1. Si (silicon) (space group Fd-3m, No. 227), ordered Be-for-Si substitution (1 per 16 Si sites), electrically neutral F-43m cell of Si15Be, tensile test along [111], fully relaxed apart from the imposed strain: PBEsol true axial stress σ_t under 15% tensile strain 17.8 GPa, true axial stress σ_t under 17.5% tensile strain 19.8 GPa, true axial stress σ_t under 20% tensile strain 20.6 GPa, true axial stress σ_t under 22.5% tensile strain 21.0 GPa, true axial stress σ_t under 25% tensile strain 20.5 GPa
2. gas-phase reaction SbO(OH)2⁻ → Sb(OH)2 + O⁻: ωB97M-V//ωB97X-D3(BJ) (remark: not checked against measurements) ΔE of dissociation at 0 K 5.10 eV
3. CF on α-cristobalite SiO2(101) with 4.9 single silanols per nm², non-dissociative adsorption, θ = 0.61 nm⁻²: r2SCAN+rVV10 (remark: at best metastable, as a reacted form is lower in r2SCAN+rVV10) surface deformation energy 0.18 eV, ΔE_def of the adsorbate 0.01 eV, E_int between the deformed adsorbate and surface -0.61 eV, nonlocal vdW term of the adsorption energy -0.09 eV, change in zero-point vibrational energy on adsorption 0.05 eV, top harmonic vibrational wavenumber of the adsorbate 1234 cm-1
4. a free-standing (110) film of 6 cation layers cut from monoclinic (P21/c) ZrO2, bare: one-shot HSE06 on r2SCAN+rVV10 orbitals and geometries (remark: not checked against measurements; the k-mesh can miss a band edge) electron affinity from the bulk CBM, averaged over both surfaces 1.48 eV
5. periodic (111) heterostructure of alternating SrTiO3 and SrSnO3 perovskite layers, 1/1 cation-plane stacking, zero stress, P21/c symmetry: r2SCAN+rVV10 (remark: not checked against measurements) average Sr bond length 2.728 Å, smallest nearest-neighbor distance around Sr 2.541 Å, effective coordination number (ECN) of strontium 10.2, maximum strontium offset with respect to its site in the ideal structure 0.06 Å, average Sn bond length 2.046 Å, smallest nearest-neighbor distance around Sn 2.046 Å
6. amorphous InGaZnO4 with a low mass density of 5.24 g cm⁻³, Ga atom (bonded to 4 O; 3.91 Å from the defect) at an O vacancy (charge +2; the missing O was bonded to 1 Ga and 2 Zn; nearest metals Zn at 2.1 Å, Zn at 3.1 Å, Zn at 3.3 Å, Zn at 3.4 Å and In at 3.4 Å): r2SCAN (remark: such values missed their lab check; a learned potential made the glass; includes a lasting rearrangement of the glass) ⁷¹Ga C_Q 24.1 MHz, η_Q 0.70
7. amorphous In-Ga-Zn oxide (In:Ga:Zn = 1:3:6), In atom (bonded to 5 O; 2.80 Å from the defect) at interstitial H (charge -1; as a hydroxyl; nearest metals Zn at 2.4 Å, Zn at 2.4 Å, Zn at 2.6 Å, Ga at 2.7 Å and Ga at 2.8 Å): LAK on r2SCAN geometries (remark: such values missed their lab check, which had only other elements; a learned potential made the glass; metals trap two of the electrons, and in HSE06 such forms are almost never as stable as charge +1; includes a lasting rearrangement of the glass) ¹¹⁵In quadrupolar coupling constant C_Q 133 MHz
8. bare C54-TiSi2(001), reaction hexyne → C6H9* + H* (by C-H scission; hexyne = 3-hexyne), 1.57 nm² cell, gas at 10 Pa: transition-state theory on rev-vdW-DF2//r2SCAN+rVV10 (remark: this method missed its lab check on sticking probabilities; the slab has a lower form) lg(k_rev/s⁻¹), T = 250 °C 10.1, log10 of the reaction probability per surface collision at 250 °C 0.0